| formula | symmetry | system | method | remark | semilocal electron affinity [eV] | semilocal ionisation energy [eV] |
|---|---|---|---|---|---|---|
| calcium metaniobate | Pm-3 | (100) surface plane | r²SCAN+rVV10 | about 0.8 eV more on a face of like energy; a learned potential puts a cut that couldn't be used 0.11 J/m² lower; the crystal distorts in a learned potential | 4.59 | 6.92 |